Simulation summary

compound & symmetry & case & theory & remark & result \\
\hline
zirconium silver silicide Zr$_2$AgSi & P4/mmm & at the lattice parameters of Zr$_2$AgAl & DFT-r2SCAN & doubtful & Drude plasma energy (along c) 2.780 eV \\
La-Pt-Sn compound LaPt$_2$Sn$_2$ & I4/mmm & - & DFT-PBEsol & doubtful & Drude plasma energy (along c) 3.532 eV \\
Hf-Sc-Cu compound HfScCu & P4/nmm & - & DFT-r2SCAN & doubtful & Drude plasma energy (along c) 2.924 eV \\
lanthanum silver antimonide LaAgSb & P-6m2 & - & DFT-PBEsol & - & Drude plasma energy (along c) 3.268 eV; resistivity times mean free path, ρλ (mean over directions) 17.46 10⁻¹⁶ Ω m²; resistivity times mean free path, ρλ (in the basal plane) 19.85 10⁻¹⁶ Ω m²; resistivity times mean free path, ρλ (along c) 14.07 10⁻¹⁶ Ω m²; Poisson's ratio (Hill average) 0.261; longitudinal speed of sound in a polycrystal 4.077 km/s \\
YZr2Rh & P4mm & - & DFT-PBEsol & doubtful & Drude plasma energy (along c) 3.311 eV \\
Ti-Ag-Cu compound TiAgCu & I4mm & - & DFT-r2SCAN & - & Drude plasma energy (along c) 2.692 eV; resistivity times mean free path, ρλ (mean over directions) 18.24 10⁻¹⁶ Ω m²; resistivity times mean free path, ρλ (in the basal plane) 15.81 10⁻¹⁶ Ω m²; resistivity times mean free path, ρλ (along c) 26.34 10⁻¹⁶ Ω m² \\
aluminum silicide Al$_5$Si & P-62m & - & DFT-r2SCAN & doubtful & Drude plasma energy (along c) 11.73 eV; resistivity times mean free path, ρλ (along c) 5.368 10⁻¹⁶ Ω m² \\
calcium yttrium antimonide CaYSb & P4/nmm & at the lattice parameters of CaScSb & DFT-r2SCAN & doubtful & Drude plasma energy (along c) 1.389 eV; resistivity times mean free path, ρλ (along c) 74.87 10⁻¹⁶ Ω m² \\
barium copper zinc germanide Ba$_2$CuZnGe$_2$ & P-6m2 & at the lattice parameters of Ba$_2$CuZnSn$_2$ & DFT-r2SCAN & doubtful & Drude plasma energy (along c) 0.341 eV; resistivity times mean free path, ρλ (along c) 1219 10⁻¹⁶ Ω m² \\
Sc2TiN3 & P-3m1 & - & DFT-PBEsol & doubtful: two programs disagree under PBEsol & Drude plasma energy (along c) 3.245 eV \\
Ba-Au-In compound BaAu$_2$In & R-3m & - & DFT-r2SCAN & doubtful & Drude plasma energy (along c) 2.498 eV; resistivity times mean free path, ρλ (along c) 46.80 10⁻¹⁶ Ω m² \\
W-Pt-Cu compound WPtCu & I4mm & - & r2SCAN+rVV10 & doubtful & Drude plasma energy (along c) 4.129 eV \\
Ti-Au-Ga compound Ti$_3$Au$_2$Ga & P4/mmm & at the lattice parameters of Ti$_3$Pt$_2$Ga & DFT-PBEsol & doubtful & Drude plasma energy (along c) 3.227 eV \\